Computed values

formula & space group & method & result \\
\hline
triclinic NaFeTiTe3 & P-1, triclinic & r2SCAN shifted to the HSE06 gap & n(589 nm) at 41° from the b axis 3.51; refractive index (589 nm, 31° from c) 3.18; index of refraction at 4° to the a-axis for a wavelength of 589 nm 3.96 \\
orthorhombic CuGeO3 & Pmma, orthorhombic & DFT-r2SCAN & effective mass of electrons 3.80 m0 \\
tetragonal Sc4NiZn3 & P4/mmm, tetragonal & DFT-r2SCAN & ε2 at 0.5 eV excluding the intraband (Drude) term 23; ε2 at 0.75 eV excluding the intraband (Drude) term 21; ε2 at 1 eV excluding the intraband (Drude) term 16; ε2 at 1.25 eV excluding the intraband (Drude) term 11; ε2 at 1.5 eV excluding the intraband (Drude) term 12; ε2 at 2 eV excluding the intraband (Drude) term 12 \\
rhombohedral Bi2SeS2 & R-3m, rhombohedral & r2SCAN+rVV10 & ⟨q_Bader⟩(Bi) 1.26 e; ⟨q_Bader⟩(Se) -0.91 e; ⟨q_Bader⟩(S) -0.80 e \\
tetragonal BaMgAgBi2 & I-4m2, tetragonal & r2SCAN+rVV10 & Ba 5d PDOS at EF (states/eV/Ba atom) 0.23; Ag 4d PDOS at EF (states/eV/Ag atom) 0.10; Bi 6s PDOS at EF (states/eV/Bi atom) 0.015; Bi 6p PDOS at EF (states/eV/Bi atom) 0.72 \\
tetragonal Cs4HfTe4 & I-42m, tetragonal & DFT-HSE06 & calculated bandgap 3.10 eV \\
tetragonal Sc2Pd2In & P4/mbm, tetragonal & DFT-r2SCAN & ⟨q_Bader⟩(Sc) 1.60 e; ⟨q_Bader⟩(Pd) -1.41 e; ⟨q_Bader⟩(In) -0.38 e \\
Ba2HfO2S2 & I4/mmm & DFT-r2SCAN & G 48.9 GPa; elastic modulus (E) 122 GPa; transverse contraction ratio 0.25; D_calc 6.20 g cm⁻³; B 75.4 GPa; universal anisotropy 1.4 \\